First-principles data

Task: estimate the RPBE//r²SCAN+rVV10 result for the reaction Al(NH3)* + NH3(g) → Al(NH3)2* at a top Al atom (originally bonded to 2 O and 2 F) on amorphous Al2O3 with 7.2 F per nm² (1.11 nm² cell) (remark: not checked against measurements; a state may be metastable; one patch of a glass that a learned potential made; the surface is metastable, as it has a lower form).
Answer: reaction energy of the ligand's uptake -0.81 eV

Q: What does RPBE//r²SCAN+rVV10 give for the reaction Ga(hfac)2* + Hhfac(g) → Ga(hfac)3* + H* (on O) at a top Ga atom (originally bonded to 3 O) on β-Ga$_{2}$O$_{3}$ (010), clean surface (1.37 nm² surface cell) (remark: not checked against measurements; a state may be metastable; crowded by its periodic images; the surface is metastable, as it has a lower form)?
A: The reaction energy of the ligand's uptake is 0.79 eV.